DFT results

We ran r2SCAN on LaNiSi (Fdd2) and found that its lattice constant a is 5.925 Å, its b-axis lattice constant is 5.928 Å, its lattice constant c is 13.96 Å, its mass density is 6.115 g cm⁻³, its average distance from each atom to its closest neighbor is 2.597 Å and its average distance from Ni to its 3 nearest neighbors is 2.374 Å.

We ran HSE06 on CaIn2PbBr6 (R3) (+1.5% uniaxial strain along [0001]) and found that its theoretical smallest direct gap is 3.878 eV.

When BaOsO3 (Pm-3m) is calculated with BEEF-vdW, the average volume per atom is 13 Å³ per atom.

We ran LDA on HfSi (hafnium monosilicide) (#63) and found that its heat of formation is -0.9 eV/atom. Measurements on HfSi (Pnma) find a formation enthalpy of -34 kcal/mol, or -0.737 eV/atom (298 K, listed as formation energy).